First-principles data

Q: What does r2SCAN+rVV10 give for trisilylamine adsorbed on amorphous HfO2 with 6.7 F per nm² (coverage 0.84 per nm², intact) (remark: one small patch, and a learned potential made the glass; the surface is metastable, as it has a lower form)?
A: The min. d(N–Hf), adsorbate N to surface Hf is 2.54 Å, the largest change in Si-N bond length on adsorption is 0.061 Å and the largest change in Si-H bond length on adsorption is -0.012 Å.